Calculated properties

| Compound | Space group | System | Method | Remark | Directional harmonic mean hole mass ⟨1/m_h*⟩⁻¹ [m₀] |
|---|---|---|---|---|---|
| SnMgO2 | P4mm | - | PBE+D3(BJ) | doubtful | 1.644 |
| La2ScAlO6 | P4/mmm | on the lattice of La2LuAlO6 | GGA-PBEsol | doubtful | 0.771 |
| CsBa2PI2 | P-6m2 | - | PBE+D3 | doubtful | 5.577 |
| cubic SrTiO3 | - | - | GGA-PBEsol | doubtful | 1.125 |
| Ga3PAsSb | Imm2 | - | r²SCAN+rVV10 | - | 0.127 |
| MgSn5O6 | P4mm | - | PBE+D3(BJ) | - | 1.286 |
| ordered In0.5Al0.5Sb | P-4m2 | - | LDA | - | 0.088 |
| Na3ScF2Cl4 | I4/mmm | - | GGA-PBE | doubtful | 3.516 |